{"compound": "Ba2BiRhO5", "space_group": "Cmcm", "method": "HSE06 hybrid DFT", "computed least direct gap [eV]": 1.43, "computed band gap with spin-orbit coupling [eV]": 1.22}
{"compound": "Nb5S8", "space_group": "P312", "method": "r2SCAN+rVV10", "remark": "the magnetic order is undecided", "largest atomic moment [μB]": 1.07, "magnetisation [T]": 0.02, "size of the spin polarisation at Fermi level [%]": 27, "lead of parallel spins over the best other order [meV per magnetic atom]": -6}
{"compound": "ordered Cd0.5Zn0.5Te", "space_group": "I-42d", "method": "r2SCAN meta-GGA", "formation energy [eV per atom]": -0.56}
{"compound": "MnVO3-I", "method": "r2SCAN+U", "overpotential of oxygen evolution [V]": 0.62, "free energy of the step from OH to O [eV]": 1.85, "free energy of adsorbed OH [eV]": 0.59}
{"compound": "LiMgNiZn3", "space_group": "P3m1", "system": "(0001) slab", "method": "RPBE", "adsorption energy of H by RPBE [eV]": -0.24}
{"compound": "ZnHfTa2O8", "space_group": "P-421m", "method": "HSE06 hybrid DFT", "net magnetic moment [μB per atom]": 0.00}
{"compound": "KSr3Pb3Cl13", "space_group": "R3", "method": "r2SCAN meta-GGA", "formation energy [eV per atom]": -2.11}
{"compound": "LiAu3", "space_group": "I4/mmm", "method": "r2SCAN meta-GGA", "net magnetic moment [μB per atom]": 0.00}
{"compound": "LiSb2Te2", "space_group": "Cm", "system": "H_{i}", "method": "r2SCAN+rVV10", "volume that one added H atom takes up [Å³]": 0.2, "change of the cell's net moment with one H atom added [μB]": 0.00}
{"compound": "Nb2Ge", "space_group": "Pnnm", "method": "r2SCAN meta-GGA", "shear modulus [GPa]": 94, "Young's modulus [GPa]": 240}
{"compound": "PtGe5As2", "space_group": "P-1", "system": "(0 1 1) slab", "method": "r2SCAN+rVV10", "work function [eV]": 4.86}
{"compound": "Ti2InBi", "space_group": "P4/nmm", "method": "r2SCAN meta-GGA", "density [g/cm³]": 7.12, "energy above competing phases [meV/atom]": 218, "cohesive energy [eV/atom]": 3.55, "states at Fermi level [per eV per atom]": 0.63}
{"compound": "Mo15S19", "space_group": "P63/m", "system": "(10-10) slab", "method": "RPBE", "adsorption energy of H by RPBE [eV]": 0.16, "adsorption energy of OH by RPBE [eV]": -0.04, "adsorption energy of H less that of OH by RPBE [eV]": 0.20}
{"compound": "YThCu6Be4", "space_group": "P6/mmm", "system": "(10-12) slab", "method": "r2SCAN meta-GGA", "surface energy [J/m²]": 1.71}
{"compound": "Tl3SbSe4", "space_group": "I-43m", "method": "r2SCAN+rVV10", "formation energy [eV per atom]": -0.35}
{"compound": "Ti2MnCo3", "space_group": "R-3m", "method": "r2SCAN meta-GGA", "density [g/cm³]": 7.04, "energy above competing phases [meV/atom]": 153, "cohesive energy [eV/atom]": 4.71, "states at Fermi level [per eV per atom]": 0.87}